Calculated properties

Within DFT (r2SCAN), an O vacancy with added S near the interface of amorphous HfO2 on amorphous InGaZnO4 (5.7 Å into the amorphous HfO2 from interface 1) (remark: one site in one model; one charge is only metastable; the passivant doesn't stay bonded at the defect; includes a wider rearrangement of the stack; an unsure charge correction; the same calculation in HSE06 missed its lab check) is found to have a thermodynamic charge-state transition energy (+6/0) measured from the valence band top of amorphous InGaZnO₄ of 2.06 eV. Within ωB97M-V/SMD//B3LYP-D4 with no outer waters, the binding of the C₅H₇O₂⁻ anion to [Ga(C₅H₇O₂)(H₂O)₄]²⁺ yielding [Ga(C₅H₇O₂)₂(H₂O)₂]⁺ + 2 H₂O in water (ligand, in any protonation state: acetylacetonate) (remark: this method missed its lab check; the method's mean absolute error on like measurements is 9.3 log units) is found to have a log10 K_assoc at T = 25 °C of 20.6 and a standard Gibbs free energy change for the reaction at 25 °C of -117.6 kJ/mol. Within rev-vdW-DF2, the band of the bend of OH bonded to Si (mixed with the Si-O stretch of OH bonded to Si; the lower in wavenumber of 2 such; one mode per cell) at the reacting site before the step O-SiMe3* + AlMe2(OiPr) → O-AlMe(OiPr)* + SiMe4 (earlier: SiMe3(NMe2) binds at O-H and loses NMe2 as HNMe2) on (101)-oriented alpha-cristobalite SiO₂ with 4.9 Q3 Si-OH surface sites per nm² (slab model with a cell area of 1.6 nm²) (remark: such values missed their lab check in r2SCAN+rVV10) is found to have a band position (harmonic approximation) of 867 1/cm. Within ωB97M-V//ωB97X-D3(BJ), the formation of SiH₂ISiHClI from SiH₂I₂ and SiHCl via gas-phase insertion is found to have a κ_Eckart (highest TS, 100 °C) of 1, a κ_Eckart (highest TS, 200 °C) of 1, a κ_Eckart (highest TS, 300 °C) of 1 and a κ_Eckart (highest TS, 400 °C) of 1. Substitutional antimony on the aluminum site in Al₃Ti (I4/mmm) (lowest-energy inequivalent site) was studied in PBEsol on r2SCAN geometries (remark: not checked against measurements), where its heat of solution of antimony (references: bulk Sb and bulk Al) equals 0.11 eV. Within DFT (r2SCAN), an O atom (bonded to 1 In, 1 Ga and 1 Zn; 2.86 Å from the defect) at interstitial H (charge -1; as a hydroxyl; nearest metals Zn at 2.4 Å, In at 2.6 Å, Ga at 2.6 Å, Ga at 2.6 Å and Zn at 2.7 Å) in amorphous 1:3:6 indium-gallium-zinc oxide (remark: such values missed their lab check; a learned potential made the glass; metals trap two of the electrons, and in HSE06 such forms are almost never as stable as charge +1) is found to have a nuclear quadrupole coupling constant C_Q of ¹⁷O of 3.65 MHz and an EFG asymmetry parameter η of 0.61. Within G0W0@ωB97X-D3(BJ)//ωB97X-D3(BJ), gaseous YCp2Br (name: bromobis(cyclopentadienyl)yttrium) (remark: not checked against measurements) is found to have a binding energy of occupied level 7 counted down from the HOMO, degenerate levels counted once of 13.0 eV, a binding energy of occupied level 8 counted down from the HOMO, degenerate levels counted once of 13.3 eV, a binding energy of occupied level 9 counted down from the HOMO, degenerate levels counted once of 13.6 eV, a binding energy of occupied level 10 counted down from the HOMO, degenerate levels counted once of 13.9 eV, a binding energy of occupied level 11 counted down from the HOMO, degenerate levels counted once of 17.7 eV and a binding energy of occupied level 12 counted down from the HOMO, degenerate levels counted once of 18.2 eV. Within DFT-PBEsol, the band of the Al-N stretch of NH2 bonded to Al (mixed with the motion of the slab's own bonds; 5 modes per cell) at the reacting site before the step N-H* + N-Hf(NH2)3* → (N)2Hf(NH2)2* + NH3 (earlier: HfCl4 binds at N-H and loses Cl as HCl, then NH3 replaces the grafted group's Cl with NH2, releasing HCl (three times)) on AlN(101̄0) with 1 ML NH₂ atop surface Al and 1 ML H atop surface N (one per site) (slab model with a cell area of 0.9 nm²) (remark: another conformer than in r2SCAN+rVV10) is found to have a d_avg of the bonds involved in the stretching mode of 1.836 angstrom. Within transition-state theory on r2SCAN+rVV10, the reaction O-H* + In(NMe2)3 → O-In(NMe2)2* + HNMe2 (first ligand exchange) on hydroxylated (010) surface of β-Ga₂O₃ with terminal and bridging OH densities of 5.8 and 5.8 nm⁻², respectively (1.37 nm² simulation cell) (remark: this method missed its lab check on barriers; a barrierless path may exist; a more strongly bound state lies off this path) is found to have a log10 k (s⁻¹) for barrier crossing from the adsorbed state, 100 °C of 10.1, a log10 k (s⁻¹) for barrier crossing from the adsorbed state, 200 °C of 10.8, a log10 k (s⁻¹) for barrier crossing from the adsorbed state, 300 °C of 11.3 and a log10 k (s⁻¹) for barrier crossing from the adsorbed state, 400 °C of 11.6. An In atom (bonded to 6 O; 3.87 Å from the defect) at an O vacancy with one H 4.1 Å away (charge +1; as H on metal; the missing O was bonded to 4 In; the metals nearest to the vacant site are In at 2.2 Å, In at 2.3 Å, In at 2.5 Å, In at 2.7 Å and Zn at 2.9 Å) in amorphous indium zinc oxide with an atomic In:Zn ratio of 5:1 was studied in LAK on r2SCAN geometries (remark: such values missed their lab check, which had only other elements; a learned potential made the glass; the sign means little, as η is near 1), where its indium-115 quadrupolar coupling C_Q equals -214 MHz. The reaction O(surface) + H2S(g) → S(surface) + H2O(g) on initially bare rutile GeO2(110), after replacing 0.9 O per nm² by S (1.07 nm² cell) was studied in r2SCAN+rVV10 (remark: not checked against measurements; sensitive to the slab's thickness), where its mean differential reaction energy over the range from zero to this coverage equals -0.01 eV. The band of the bend of OH bonded to Ga and In (mixed with the C-C stretch of CH3 bonded to C; the higher in wavenumber of 2 such; 2 modes per cell) at the reacting site after the step O-H* + Si(OEt)4 → O-Si(OEt)3* + EtOH on amorphous InGaZnO4 with 6.9 OH per nm² (1.2 nm² cell) was studied in DFT-PBEsol (remark: not checked against measurements; one small patch, and a learned potential made the glass; the product may have lower forms), where its surface-normal component of the infrared intensity per cell equals 4.6 km/mol. Within HSE06-D3(BJ) on r2SCAN+rVV10 geometries, one F atom on free-standing monolayer h-BN with a 21.8° tilt grain boundary of pentagons and heptagons containing N–N bonds (defect relaxes to a structure with nonequivalent sides, one referred to as upper, at the TS for threading through) (remark: bonds of the sheet break open; the gap may be that of the cell's other boundary) is found to have a calculated gap between the highest occupied and lowest unoccupied states at Γ for a sheet supercell of 96 atoms of 3.54 eV. An In atom (bonded to 6 O; 3.45 Å from the defect) at an O vacancy (charge +2; the missing O was bonded to 3 In and 1 Zn; nearest metals Zn at 1.8 Å, In at 2.5 Å, In at 2.7 Å, In at 2.7 Å and Zn at 3.0 Å) in amorphous indium zinc oxide with an atomic In:Zn ratio of 1:1 was studied in LAK on r2SCAN geometries (remark: such values missed their lab check, which had only other elements; a learned potential made the glass; includes a lasting rearrangement of the glass), where its indium-115 quadrupolar coupling C_Q equals -264 MHz. Within RPBE, F segregated to the coincidence interface between Ru(0001) and Si-terminated 3C-SiC(111) (1 solute per 0.76 nm², 4:3 surface unit cell match, twist angle 30°, SiC strain 1.4% and 1.4%) (remark: the same calculation in r2SCAN missed its lab check; an idealized interface, with no sites tried inside the SiC; includes a transfer of charge that parted faces wouldn't have) is found to have an effect of solute on work of separation, per solute atom, Rice-Wang (positive = cohesion-enhancing, negative = embrittling), SiC-side fracture surface carrying the solute of -4.50 eV. The band of the C-O stretch of CO bonded to Ru (the lower in wavenumber of 2 such; one mode per cell) at the reacting site after the step Ru(dmbd)(CO)3 → Ru(dmbd)(CO)2* + CO (dmbd = 2,3-dimethylbutadiene) on β-Si3N4(0001) with 6.0 NH2 and 6.0 NH per nm² (1.5 nm² cell) was studied in r2SCAN+rVV10 (remark: the product may have lower forms), where its d_avg of the bonds involved in the stretching mode equals 1.162 angstrom and its longitudinal interatomic force constant (Cartesian IFC) of the bond equals 91.5 eV/Å².